DFT results

Calculations on Ba2PtNi in R3m with PBEsol+DMFT yield a largest lasting moment of a d shell in the paramagnet of 0.190 μB and a largest instantaneous moment of a d shell of 0.957 μB.
Calculations on the (112̄0) surface of manganese antimonate in P3̄1m (d_slab = 5.2 Å) with PBEsol+DMFT (remark: doubtful: the cell's symmetry or starting geometry may have kept it from a lower structure) yield a largest lasting moment of a d shell in the paramagnet of 3.001 μB and a largest instantaneous moment of a d shell of 3.233 μB.